Simulation summary

Compound & Case & Functional & Remark & Leaving-group distance d(As–Se_lg) at the attacked As [Å] & Distance of the molecule's chlorine atom from the attacked arsenic atom [Å] & Distance between the Cl of the molecule and the transferred H [Å] & Distance between the leaving Se and the transferred H [Å] \\
\hline
a-As2Se3 & reaction As-Se + HCl → As-Cl + H-Se of one molecule with one As-Se bond, at one 2.43 Å bond picked for a low transition state and for a low product, with the attacked As bonded to 3 Se, and the leaving Se to 2 As at an angle of 88° to the bond, in the product & r2SCAN+rVV10 & a learned potential made the glass & 4.31 & 2.32 & 2.34 & 1.48 \\